monoclinic HfO2 (space group P21/c), Pd on Hf's site, net spin 0 μB at charge -2 and 1 μB at charge -3
functional: DD-r2SCAN + one-dimensional multiphonon theory with HSE06 coupling
remark: other routes probably dominate; such values missed their lab check badly, and real capture can be far faster
electron capture cross-section σ<sub>n</sub> at 300 K via direct multiphonon emission, defect charge q = -2 before capture: 4.4e-22 cm²